Task: estimate the PBEsol result for the (100) surface of BaCaZr2O6 [Imm2] (5.8 Å film).
Answer: ionization potential 5.0 eV

Task: estimate the HSE06@PBE result for the zinc blende SiSn(110) surface (4.3 Å film with H-terminated surfaces).
Answer: ionization potential 5.4 eV